First-principles data

DFT-r2SCAN run on Rh (No. 225), (111) facet, Rh-terminated, with Rh beneath finished: specific surface energy = 2.3 J/m2
DFT-r2SCAN run on UCr5P3 (No. 11), (100) facet, Cr-terminated, with P and Cr beneath finished: specific surface energy = 1.6 J/m2